formula & space group & method & result \\
\hline
hexagonal SrIr$_{6}$Ge$_{3}$Si & P$\bar{6}$m2 & r²SCAN & field gradient Vzz (Si) 1.03 ×10²¹ V/m² \\
tetragonal Mg$_{2}$PdAu & P4/mmm & r²SCAN & field gradient Vzz (Au) -4.54 ×10²¹ V/m²; field gradient's asymmetry (Au) 0.00; quadrupole coupling size (Au) 60.0 MHz; highest NQR line (Au) 30.0 MHz \\
Pt2HfGe & Cmcm & r²SCAN & field gradient Vzz (Pt) -8.35 ×10²¹ V/m²; field gradient's asymmetry (Pt) 1; field gradient Vzz (Hf) 9.54 ×10²¹ V/m²; quadrupole coupling size (Hf) 777 MHz; highest NQR line (Hf) 163 MHz \\
orthorhombic La$_{6}$AuZn$_{2}$ & Fmmm & r²SCAN & field gradient Vzz (Au) -6.25 ×10²¹ V/m²; field gradient's asymmetry (Au) 0.77; quadrupole coupling size (Au) 82.6 MHz; highest NQR line (Au) 45.2 MHz \\
orthorhombic Ba$_{4}$PtGa$_{3}$ & Pmm2 & r²SCAN & field gradient Vzz (Pt) -16.1 ×10²¹ V/m²; field gradient's asymmetry (Pt) 0.12 \\
cubic ordered Sr$_{0.5}$Ca$_{0.5}$Au$_{3}$ & Pm$\bar{3}$ & r²SCAN & field gradient Vzz (Au) -25.7 ×10²¹ V/m²; field gradient's asymmetry (Au) 0.06; quadrupole coupling size (Au) 340 MHz; highest NQR line (Au) 170 MHz \\
tetragonal AcRuIrGe$_{2}$ & I$\bar{4}$m2 & r²SCAN & field gradient Vzz (Ru) -1.29 ×10²¹ V/m²; quadrupole coupling size (Ru) 14.3 MHz; highest NQR line (Ru) 4.29 MHz \\
tetragonal Mg$_{2}$IrIn & P4/mmm & r²SCAN & field gradient Vzz (Ir) 19.2 ×10²¹ V/m²; field gradient's asymmetry (Ir) 0.00 \\